DFT results

With r²SCAN, we obtain for PbGe(PO4)2 (space group C2/c) a shear modulus μ of 49.7 GPa, an elastic modulus of 123 GPa, a Poisson coefficient of 0.24, a mass density of 5.16 g/cm3, a bulk modulus of elasticity of 69.6 GPa and a universal anisotropic index of 0.88.
Calculations on Ag₂TeSeS₂ (space group Cc) with r²SCAN+rVV10 yield a shear modulus μ of 9.0 GPa, an elastic modulus of 24.1 GPa, a Poisson coefficient of 0.34, a mass density of 5.75 g/cm3, a bulk modulus of elasticity of 16.5 GPa and a universal anisotropic index of 4.9.
Calculations on Al(OH)₂I·2H₂O (space group C2/c) with r²SCAN+rVV10 yield a shear modulus μ of 10.2 GPa, an elastic modulus of 26.7 GPa, a Poisson coefficient of 0.31, a mass density of 2.63 g/cm3, a bulk modulus of elasticity of 20.1 GPa and a universal anisotropic index of 3.4.
With r²SCAN, we obtain for Ca₄ZrPd₅ (space group P4/mmm) a shear modulus μ of 27.9 GPa, an elastic modulus of 73.8 GPa, a Poisson coefficient of 0.33, a mass density of 6.18 g/cm3, a bulk modulus of elasticity of 70.5 GPa and a universal anisotropic index of 0.19.
Calculations on LaSc₂Ga₂ (space group I4/mmm) with r²SCAN yield a shear modulus μ of 37.0 GPa, an elastic modulus of 93.5 GPa, a Poisson coefficient of 0.26, a mass density of 5.04 g/cm3, a bulk modulus of elasticity of 65.8 GPa and a universal anisotropic index of 0.97.
Calculations on Zr(BH₄)₄ (space group P-43m) with r²SCAN+rVV10 yield a shear modulus μ of 5.0 GPa, an elastic modulus of 12.5 GPa, a Poisson coefficient of 0.24, a mass density of 1.30 g/cm3, a bulk modulus of elasticity of 8.1 GPa and a universal anisotropic index of 0.41. Measurements on it find a density of 1.11 g/cm³.
Calculations on MgAg₆Ga₂ (space group C2/m) with r²SCAN yield a shear modulus μ of 20.4 GPa, an elastic modulus of 56.9 GPa, a Poisson coefficient of 0.39, a mass density of 8.77 g/cm3, a bulk modulus of elasticity of 89.7 GPa and a universal anisotropic index of 5.3.
With r²SCAN, we obtain for HfTiCoRh (space group F-43m) a shear modulus μ of 67.5 GPa, an elastic modulus of 179 GPa, a Poisson coefficient of 0.33, a mass density of 10.4 g/cm3, a bulk modulus of elasticity of 173 GPa and a universal anisotropic index of 0.00.
Calculations on AuIn₅Se₈ (space group F-43m) with r²SCAN+rVV10 yield a shear modulus μ of 15.8 GPa, an elastic modulus of 43.8 GPa, a Poisson coefficient of 0.39, a mass density of 6.39 g/cm3, a bulk modulus of elasticity of 65.8 GPa and a universal anisotropic index of 3.1.
With r²SCAN, we obtain for HfCuZn (space group P-6m2) a shear modulus μ of 50.0 GPa, an elastic modulus of 133 GPa, a Poisson coefficient of 0.32, a mass density of 10.8 g/cm3, a bulk modulus of elasticity of 120 GPa and a universal anisotropic index of 1.1.
Calculations on Ca₂Ni₃Ga (space group P6₃/mmc) with r²SCAN yield a shear modulus μ of 38.1 GPa, an elastic modulus of 100 GPa, a Poisson coefficient of 0.31, a mass density of 5.62 g/cm3, a bulk modulus of elasticity of 89.5 GPa and a universal anisotropic index of 0.41.
With r²SCAN, we obtain for Cd₂Si₂AsP₃ (space group C2) a shear modulus μ of 40.4 GPa, an elastic modulus of 104 GPa, a Poisson coefficient of 0.28, a mass density of 4.26 g/cm3, a bulk modulus of elasticity of 79.0 GPa and a universal anisotropic index of 0.73.
Calculations on InAs₃ (space group R-3m) with r²SCAN yield a shear modulus μ of 20.9 GPa, an elastic modulus of 54.9 GPa, a Poisson coefficient of 0.31, a mass density of 6.00 g/cm3, a bulk modulus of elasticity of 46.3 GPa and a universal anisotropic index of 1.2.
With r²SCAN, we obtain for MgNb₂Ru₃ (space group P4/mmm) a shear modulus μ of 97.4 GPa, an elastic modulus of 247 GPa, a Poisson coefficient of 0.27, a mass density of 9.08 g/cm3, a bulk modulus of elasticity of 177 GPa and a universal anisotropic index of 0.14.
Calculations on Ba₂Cd(BO₃)₂ (space group C2/m) with r²SCAN yield a shear modulus μ of 36.1 GPa, an elastic modulus of 95.2 GPa, a Poisson coefficient of 0.32, a mass density of 5.58 g/cm3, a bulk modulus of elasticity of 81.8 GPa and a universal anisotropic index of 1.5.
With r²SCAN, we obtain for GdCuIn (space group P-62m) a shear modulus μ of 43.8 GPa, an elastic modulus of 111 GPa, a Poisson coefficient of 0.27, a mass density of 8.71 g/cm3, a bulk modulus of elasticity of 80.2 GPa and a universal anisotropic index of 0.73.